{"compound": "rock salt BaSe(001) slab", "space_group": "Fm-3m", "system": "13.1-Å-thick slab", "experiment": "BaSe (cubic, Fm-3m): electron affinity 0.95 eV (298 K)", "method": "TPSS", "E_vac − E_CBM [eV]": 2.29}
{"compound": "rhombohedral GaAlO3(11-20) slab", "space_group": "R3c", "system": "4.9-Å-thick slab", "method": "PBEsol+D3(BJ)", "E_vac − E_CBM [eV]": 4.79}
{"compound": "rhombohedral Zn2SSe(11-20) slab", "space_group": "R3m", "system": "5.9-Å-thick slab", "method": "PBE", "E_vac − E_CBM [eV]": 3.72}
{"compound": "trigonal HfSSe", "space_group": "P3m1", "system": "2D slab, thickness 1 layer", "method": "PBE+D3(BJ)", "E_vac − E_CBM [eV]": 5.00}
{"compound": "monoclinic SnGeTe2(010) slab", "space_group": "Cm", "system": "4.3-Å-thick slab", "method": "HSE06", "E_vac − E_CBM [eV]": 3.72}
{"compound": "zinc blende SiGe(110) slab", "system": "7.9-Å-thick slab passivated with hydrogen", "method": "PW91", "E_vac − E_CBM [eV]": 3.39}
{"compound": "orthorhombic GeSiO4(110) slab", "space_group": "C222_1", "system": "5.0-Å-thick slab", "method": "HSE06@PBE", "E_vac − E_CBM [eV]": 3.57}
{"compound": "As", "space_group": "Cmce", "system": "sheet, 2 layers", "method": "PBE+D3", "E_vac − E_CBM [eV]": 4.05}
{"compound": "trigonal SiGe5C6(10-10) slab", "space_group": "P31m", "system": "9.5-Å-thick slab", "method": "HSE06", "E_vac − E_CBM [eV]": 4.01}
{"compound": "trigonal Nb2LiKSe4(11-20) slab", "space_group": "P-3m1", "system": "7.0-Å-thick slab", "method": "PBE", "E_vac − E_CBM [eV]": 3.08}
{"compound": "MnC2O6", "space_group": "P21/c", "system": "sheet, 2 layers", "method": "PBE+D3(BJ)", "E_vac − E_CBM [eV]": 6.74}
{"compound": "PbI2", "space_group": "P63mc", "system": "sheet, 4 layers", "method": "PBE+D3(BJ)", "E_vac − E_CBM [eV]": 3.85}
{"compound": "tetragonal CdCl2", "space_group": "P-4m2", "system": "2D slab, thickness 1 layer", "method": "r2SCAN+D3(BJ)", "E_vac − E_CBM [eV]": 4.09}
{"compound": "trigonal Al2GaSb3(11-20) slab", "space_group": "P3m1", "system": "8.8-Å-thick slab", "method": "PBE0@PBE", "E_vac − E_CBM [eV]": 3.49}
{"compound": "zinc-blende AlAs", "space_group": "F-43m", "system": "(110) surface, 8.1 Å film", "experiment": "AlAs (F-43m): electron affinity 3.5 eV (300 K)", "method": "PBE+D4", "E_vac − E_CBM [eV]": 4.20}
{"compound": "tetragonal AgO4I(100) slab", "space_group": "I-42m", "system": "5.2-Å-thick slab", "method": "HSE06", "E_vac − E_CBM [eV]": 5.56}